First-principles data

wurtzite GaN (space group No. 186), Pb_Ga, total magnetic moment 0 μB for q = +1 and 1 μB for q = 0 | DD-r2SCAN (remark: such values missed their lab check) | Franck–Condon shift d_FC in charge state +1, from the geometry of charge state 0: 0.74 eV | Huang–Rhys factor on the q = +1 potential energy surface, starting from the q = 0 structure: 11 | 1D effective phonon energy ħΩ, charge +1, +1/0 CCD: 66 meV | Franck–Condon shift d_FC in charge state 0, from the geometry of charge state +1: 0.65 eV | Huang–Rhys factor on the q = 0 potential energy surface, starting from the q = +1 structure: 10 | 1D effective phonon energy ħΩ, charge 0, +1/0 CCD: 58 meV
zinc-blende InP (space group No. 216), Li_In, total magnetic moment 1 μB for q = -1 and 0 μB for q = -2 | HISS (remark: from an extrapolated curve; such values missed their lab check) | Franck–Condon shift d_FC in charge state -1, from the geometry of charge state -2: 0.39 eV | Huang–Rhys factor on the q = -1 potential energy surface, starting from the q = -2 structure: 26
4H-SiC (space group P63mc), Ta on Si's site, on the quasi-cubic site of Si, net spin 1 μB at charge 0 and 2 μB at charge -1 | r2SCAN (remark: one charge would lose its carrier to a band; such values missed their lab check) | Franck–Condon shift d_FC in charge state 0, from the geometry of charge state -1: 0.33 eV | Huang–Rhys factor on the q = 0 potential energy surface, starting from the q = -1 structure: 11 | 1D effective phonon energy ħΩ, charge 0, 0/-1 CCD: 23 meV | Franck–Condon shift d_FC in charge state -1, from the geometry of charge state 0: 0.25 eV | Huang–Rhys factor on the q = -1 potential energy surface, starting from the q = 0 structure: 8.6 | 1D effective phonon energy ħΩ, charge -1, 0/-1 CCD: 21 meV
wurtzite AlN (space group No. 186), N_Al, spin magnetic moments of 0 and 1 μB in charge states 0 and -1, respectively, metastable in charge state -1 | HISS (remark: a lower electronic state was found; such values missed their lab check) | Franck–Condon shift d_FC in charge state 0, from the geometry of charge state -1: 1.63 eV | Franck–Condon shift d_FC in charge state -1, from the geometry of charge state 0: 2.93 eV